DFT results

PBEsol gives Ag4Cd2SiGeS8 in Pm, No. 6 (+2% biaxial strain in the (001) plane) a theoretical lowest direct band-gap energy E_dir of 0.731 eV.